Calculated properties

According to r²SCAN with HSE06 band edges, the Cu/GaSb (001) contact (remark: this method failed a lab check: a barrier's change between two contacts on one III–V crystal; this method failed a lab check: a barrier's change between two nitrides or other such compounds on Si or Ge) has an n-type Schottky barrier height of 0.373 eV and a p-type Schottky barrier height of 0.165 eV. When Cu on GaSb is measured, the Schottky barrier for electrons is 0.47 eV (300 K, n-type; average where reported values spread).

According to r²SCAN+rVV10 with HSE06 band edges, Pmmn TaNi3(010) on F-43m BAs(110) (remark: this method failed a lab check: a barrier's change between two metals on one substrate) has an n-type Schottky barrier height of 1.40 eV and a p-type Schottky barrier height of 0.357 eV.

At the r²SCAN+rVV10 with HSE06 band edges level, a film of cubic TiN (100) on 6H SiC (10-10) (remark: this method failed a lab check: a barrier's change between two metals on one substrate) shows an n-type Schottky barrier height of 1.46 eV and a p-type Schottky barrier height of 1.45 eV.

According to r²SCAN with HSE06 band edges, the YSi/GaSb (110) contact (remark: this method failed a lab check: a barrier's change between two contacts on one III–V crystal; this method failed a lab check: a barrier's change between two nitrides or other such compounds on Si or Ge) has an n-type Schottky barrier height of 0.257 eV and a p-type Schottky barrier height of 0.280 eV.

According to r²SCAN+rVV10 with HSE06 band edges, a film of monoclinic MoTe2 (001) on tetragonal YPO4 (100) (remark: this method failed a lab check: a barrier's change between two metals on one substrate) has an n-type Schottky barrier height of 4.13 eV and a p-type Schottky barrier height of 3.75 eV.

According to r²SCAN+rVV10 with HSE06 band edges, P4/nmm TaMoN(001) on P63mc AlN(10-10) (remark: this method failed a lab check: a barrier's change between two metals on one substrate) has an n-type Schottky barrier height of 2.61 eV and a p-type Schottky barrier height of 3.04 eV.

According to r²SCAN+rVV10 with HSE06 band edges, single-layer MoSe2 on a graphite electrode (remark: this method failed a lab check: a barrier's change between two contacts, against spectra) has an n-type Schottky barrier height of 0.693 eV and a p-type Schottky barrier height of 1.11 eV.

At the r²SCAN+rVV10 with HSE06 band edges level, a film of cubic ScAs (100) on cubic MnO (100) (remark: this method failed a lab check: a barrier's change between two metals on one substrate) shows an n-type Schottky barrier height of 1.52 eV and a p-type Schottky barrier height of 1.49 eV.